[HSE06+D3] GeH2ClI [Pna2_1, orthorhombic], at 2 GPa: computed lowest direct bandgap = 4.459 eV